At the PBE level, a (11-20)-oriented surface of L11 CuNi (film thickness 7.4 Å) shows a DOS within ~0.2 eV of EF of 1.207 states/eV per atom. At the LDA level, a (100)-oriented surface of PdNiGe2 (space group No. 31) (film thickness 7.1 Å) shows a DOS within ~0.2 eV of EF of 0.475 states/eV per atom. At the PBE+D3(BJ) level, a 2D form of ordered Hf0.5Ti0.5Te5 (space group No. 38) (1 monolayer) (remark: doubtful) shows a DOS within ~0.2 eV of EF of 0.084 states/eV per atom. According to PBE+D3, In (space group No. 194) has a DOS within ~0.2 eV of EF of 0.482 states/eV per atom and an average electron speed at the Fermi level of 12.89 10⁵ m/s.